Computed values

crystal  space group  system  theory  remark  theoretical band gap [eV]  measured
Pd2B  Pnnm  -2.4% biaxial strain in the (100) plane  r2SCAN-L  -  0.00  -
In3AsSb2  P-4m2  -  PBEsol  -  0.00  -
tetragonal TaNiIr₂  I4̄m2, #119  -  HSE06  -  0.00  -
Sc3Zn2Ga  P4/mmm  -  HSEsol  -  0.00  -
Na2CdSiSe4  I-42m  -  HSE06  -  2.77  -
stannite CuZn2GaSe4  I-42m  -  MVS  -  1.83  -
rhombohedral Al₂S₃  R3̄, #148  -  LDA  -  2.08  Al2S3 (P61): band gap = 4.1 eV
KAuCdS2  P2/c  -  LMBJ  -  3.25  -
tetragonal Cu₂ZnGeTe₄  I4̄2m, #121  -  HISS  -  0.61  -
tetragonal LiBr  P4₂/mnm, #136  -  HSE06  -  6.19  LiBr (NaCl structure, Fm-3m): band gap = 7.6 eV
CuCl3  C2/m  -  r2SCAN+D3(BJ)  not the ground state  0.55  -
quartz-type GeO₂  -  shear strain of +6.75% between the [11̄00] and [112̄0] directions  QSGW  -  7.78  unstrained GeO2 (hexagonal, quartz type, P3121): band gap = 6.6 eV
rhombohedral TlNiF₆  R3̄, #148  -  PBEsol+U  -  0.00  -
trigonal Nb₂C  P3̄m1, #164  -  HSE03  -  0.00  NbC0.5 (alloy, orthorhombic): band gap = 0 eV (a metal, no gap)
In5GaSe6  Cm  -  HSE06+D3(BJ)  -  1.42  -
orthorhombic YAgNi  Imma, #74  -  HSE06  doubtful: it relaxed to a cell whose proportions differ from the given one's by over 8%  0.00  -
tetragonal Mg₃BN₃  P4/mmm, #123  under biaxial strain of -2% in the (001) plane  PBEsol  -  0.38  -
monoclinic RbSnH  P2₁/m, #11  -  HISS+SOC  -  1.08  -
orthorhombic CaZn₅O₆  C222, #21  -  RS-DDH+SOC  -  3.53  -
Rb2NaLiZn2O4  Cm  -  HSE06  -  3.31  -
SrMgZnGa2  I-4m2  -0.75% biaxial strain in the (110) plane  HISS  -  0.00  -
trigonal Zn₈S₃SeTe₄  P3m1, #156  -  EV93  -  0.89  -
tetragonal BaWSe₄  I4₁/amd, #141  under biaxial strain of +2% in the (001) plane  DD-RSH-CAM  -  2.36  -
hexagonal AgF₂H  P6₃/mmc, #194  -  HLE17  -  3.94  -